DFT results

formula  method  result
vanadium on Mo's site beside an adatom of H in free-standing monolayer 2H-MoTe2  dielectric-dependent range-separated hybrid r2SCAN  favoured charge state q for EF in the middle of the gap 0.00 e; largest stable q (signed) 1 e; lowest stable charge state -1 e
vanadium on W's site beside O on Se's site in free-standing monolayer 2H-WSe2  rev-vdW-DF2  favoured charge state q for EF in the middle of the gap -1 e